Simulation summary

[an optimally tuned hybrid (PBE-based)] K₆PbMgSc₄S₁₂ (P2/m): short-range HFX fraction α_SR (tuned) = 35.2 %, Wannier function spread (tuning orbital) = 2.18 Å²
[an optimally tuned hybrid (PBE-based)] WTeO₆ (Imma): short-range HFX fraction α_SR (tuned) = 25.4 %, Wannier function spread (tuning orbital) = 0.85 Å²